According to PBEsol, half-Heusler LuNiSb (space group No. 216) ((111) biaxial strain, ε = +2.4%) has an elastic strain energy of 13.76 meV per atom and an average in-plane stress (tensile positive) of 4.553 GPa.
According to PET-OMat-S (machine-learned potential), the potassium lithium hafnium nitride KLiHfN₂ (space group No. 115) has a lowest zone-centre optic mode frequency (negative when imaginary) of 82.13 cm^-1.
According to PBE+U, BaMnSb2 (space group I4/mmm) (at 0.5 GPa) has a magnetic moment of 0.0 μ_B/atom.
According to HSE06@PBE, the potassium lanthanum zirconium oxide KLaZr₂O₆ (space group No. 123) has a theoretical Eg (direct) of 5.137 eV.
At the GFN1-xTB (tight binding) level, ordered Sn₀.₅Si₁.₅GeC (space group No. 8) ((001) biaxial strain, ε = +0.5%) shows a V/N of 17 Å3/atom.
According to TASK, Zn2TeS (space group P-4m2) has a theoretical Eg (direct) of 2.233 eV.
According to PET-OMat-S (machine-learned potential), NaCl-type InTe (at p = 4.5 GPa) (remark: without LO-TO splitting) has a highest Γ-point phonon frequency of 96 cm^-1.
At the r2SCAN level, Ti2TaAlC2 (space group P63/mmc) shows a near-Fermi-level density of states (DOS, window half-width ≈ 0.4 eV) of 0.328 states/eV per atom.